Calculated properties

crystal & space group & functional & enthalpy of formation [eV atom⁻¹] \\
\hline
Al₆P₅As & P4̄m2, No. 115 & DFT (PBEsol) & -0.5 \\
Na₃HF₂ & P3̄m1, No. 164 & HSE06 hybrid DFT & -1.9 \\
In₄AlSb₅ & I4̄, No. 82 & r²SCAN+D3(BJ) & -0.2 \\
Ta₄Te₅Se₃ & Cm, No. 8 & r²SCAN+D3(BJ) & -0.6 \\